Simulation summary

formula; space group; case; functional; remark; result
amorphous GaZnO_x (Ga/Zn = 2/1); -; "Ga atom (bonded to 4 O; 2.98 Å from the defect) at interstitial H (charge +1; as a hydroxyl; nearest metals Ga at 2.4 Å, Zn at 2.5 Å, Ga at 2.7 Å, Ga at 2.8 Å and Zn at 2.8 Å)"; HSE06 on r²SCAN geometries; "such values missed their lab check; a learned potential made the glass"; C_Q(⁷¹Ga) 13.5 MHz
methylated amorphous SiO2 (a model of SiOCH), with 2.8 Si-CH3 and 1.4 OH per nm²; -; reaction O-H* + EtI → O-C2H5* + HI (EtI = iodoethane), 1.45 nm² cell, gas at 10 Pa; transition-state theory on HSE06-D3(BJ)//r²SCAN+rVV10; "r2SCAN+rVV10 missed its lab check on sticking probabilities; one patch of a glass that a learned potential made; the slab may have a lower form"; "Arrhenius activation energy of the reaction from the adsorbed state at 250 °C 2.27 eV; common logarithm of the forward reaction rate coefficient (per second, from the adsorbed state) at 250 °C -8.9; log10 k_r (reverse reaction, k_r in s⁻¹) at 250 °C -3.8; log10 of the probability of reaction per gas-surface collision at 250 °C -19.8"
O-vacancy defect near the interface of an amorphous Al₂O₃ film on amorphous SiO₂; -; layer: amorphous Al₂O₃, distance from interface 2: 4.1 Å, bonded atoms: 3 Al; HSE06; "one site in one model; shallow levels aren't counted; includes a wider rearrangement of the stack; a lower structure may be missing"; "stable charge state at the VBM of amorphous Al₂O₃ 2 e; defect charge state with the Fermi level at the conduction band edge of amorphous Al₂O₃ 0.00 e"
reaction 1/3 [MoF5]3(g) + 5 HCOOH(g) → Mo(s) + 5 CO2(g) + 5/2 H2(g) + 5 HF(g); -; -; r²SCAN+rVV10//rev-vdW-DF2; this method missed its lab check, putting depositions too far uphill; "ZPE-uncorrected reaction energy (electronic energies only) 2.11 eV; thermodynamic driving force as ΔG of reaction at 200 °C, each gas at 1 bar -2.77 eV; thermodynamic driving force as ΔG of reaction at 300 °C, each gas at 1 bar -3.64 eV; thermodynamic driving force as ΔG of reaction at 400 °C, each gas at 1 bar -4.52 eV"
N-for-O substitution in amorphous In-Zn oxide with 1 In to every 2 Zn; -; E_F at the CBM, chemical potentials referenced to ½N₂ and ½O₂; HISS; "a learned potential made the glass; not checked against measurements, and a related check on crystals missed; a single hole may be bound too weakly"; site-to-site variation (standard deviation) of ΔH_f for the defect with charge 0 0.21 eV
α-Ga₂O₃; -; Zr replacing Ga, [defect] = 1×10²⁰ cm⁻³, q = +1, ignoring scattering from mobile carriers; PBEsol (partly with r²SCAN force constants) + T-matrix and Boltzmann transport; "the same calculation in r2SCAN missed its lab check on dopants that give free carriers; the defect's scattering is probably a little low"; "κ_L (⊥ c, 300 K) 14.0 W m⁻¹ K⁻¹; lattice thermal conductivity along the c axis at 300 K 14.2 W m⁻¹ K⁻¹"
monoclinic ZrO₂; #14; complex of C replacing O and C replacing O, charge +2, at a 3-fold site of O, C1 symmetry, local vibrational mode: the only one, mainly a stretch of C-C; HSE06 at r²SCAN's lattice; "its lab check passed, but had no case like this; the structure may be metastable in r2SCAN"; ν_harm 1960 cm-1
zinc-blende GaAs; -; B replacing Ga, zero net charge; r²SCAN + T-matrix and Boltzmann transport; this method missed its lab check; "defect concentration at which κ_latt(300 K) is 10% below its defect-free value 2.3e+19 cm^-3; defect concentration at which κ_latt(300 K) is 50% below its defect-free value 3.9e+20 cm^-3"
isolated neutral O–Ru atom pair; -; lowest state identified, atoms colliding head-on, vs. initial relative kinetic energy; scalar-relativistic MP2; not checked against measurements; "r_min(E = 1 eV) 1.271 angstrom; r_min(E = 3 eV) 1.235 angstrom; r_min(E = 10 eV) 1.146 angstrom; r_min(E = 30 eV) 1.008 angstrom; r_min(E = 100 eV) 0.818 angstrom; r_min(E = 300 eV) 0.640 angstrom"
borophosphosilicate glass with three B and two P to 14 Si (modelled as Si28B6P4O75); -; one CH4 molecule; r²SCAN+rVV10; "not checked against measurements; the glass is a bond-switching model; in some cells counted from a lower form of the glass, or the gas only turns or shifts at the saddle"; "activation energy for permeation, from the gas phase to the top of the easiest path through the glass (median of 5 cells) 1.26 eV; activation energy for permeation with ZPE correction (peak of the most favourable route through the glass, measured from the free gas, median across 5 cells) 1.41 eV; activation energy for diffusion, from the most stable site to the top of the easiest path through the glass (median of 5 cells) 1.49 eV; ZPE-corrected diffusion barrier (highest point on the lowest-barrier path through the glass, relative to the most stable site, median of 5 cells) 1.57 eV"
C_Se in free-standing monolayer 2H-MoSe₂; -; -; dielectric-dependent range-separated hybrid r²SCAN; a charge is only barely stable; "preferred charge state when the Fermi level lies at the middle of the band gap 0.00 e; most positive stable charge state 1 e; lower limit of the stable charge-state range -1 e"
otherwise H-covered Ge(110); -; reaction SiCl4(g) → SiCl3* + Cl* (dissociative adsorption) at two bonded surface atoms (bare Ge and bare Ge), 1.36 nm² cell; r²SCAN+rVV10; -; "d(Si–Ge) at the TS (bond formed) 2.96 angstrom; d(Cl–Ge) at the TS (bond formed) 2.60 angstrom; TS bond length of the Si–Cl bond that is cleaved 2.19 angstrom; ν_i(TS), lower bound 104 cm-1"